Computed values

Task: estimate the r2SCAN+SOC result for Mo<sub>2</sub>Ti<sub>2</sub>V(0001) [R-3m] (film thickness 9.0 Å) (remark: doubtful: it includes the strain energy of another functional's geometry).
Answer: surface energy γ 2.46 J/m^2

Q: What does r²SCAN give for HfO<sub>4</sub>V(010) [P2<sub>1</sub>/c] (film thickness 7.7 Å)?
A: The surface energy γ is 0.98 J/m^2.

Task: estimate the MACE-MPA-0 (machine-learned potential) result for Pb<sub>5</sub>S<sub>6</sub>Sn(110) [P2/m] (film thickness 10.8 Å).
Answer: surface energy γ 0.26 J/m^2

Q: What does PET-OMAD-S (machine-learned potential) give for the (010) surface of TaV5C6 [C2/m] (13.3 Å film)?
A: The surface energy γ is 3.22 J/m^2.

Task: estimate the r²SCAN result for the (010) surface of Sc4BBrCl4 [C2/m] (5.3 Å film).
Answer: surface energy γ 1.02 J/m^2

Task: estimate the GGA-PBEsol result for PdPt<sub>2</sub>(110) [I4/mmm] (film thickness 7.8 Å).
Answer: surface energy γ 2.13 J/m^2

Task: estimate the AM05 result for cubic BiRb<sub>3</sub>(110) (film thickness 6.3 Å).
Answer: surface energy γ 0.21 J/m^2

Task: estimate the BEEF-vdW result for Ge<sub>2</sub>La<sub>3</sub>Pt<sub>4</sub>(001) [C2/m] (film thickness 16.5 Å) (remark: doubtful: it includes the strain energy of another functional's geometry).
Answer: surface energy γ 0.86 J/m^2